Calculated properties

Calculations on KLaZr2O6 [C2/m] with DD-RSH-CAM yield a theoretical VBM–CBM gap of 6.9 eV. Calculations on FrLiPo [P4/nmm] with r2SCAN yield a theoretical VBM–CBM gap of 1.7 eV. Calculations on the BaAgF$_{5}$ (010) surface [P$\bar{1}$] (13.5 Å film) with r²SCAN+D3(BJ)-ATM yield an ionization energy of 8.3 eV. Calculations on In$_{3}$Si$_{3}$PTe$_{8}$ [P1] (middle pair) with rVV10 (remark: doubtful) yield a net spin magnetisation per cell of 0.228 Bohr magnetons, a maximum atom-resolved spin moment of 0.021 Bohr magnetons and a binding energy E$_{b}$ of the defect pair (negative for attraction) of 0.104 eV.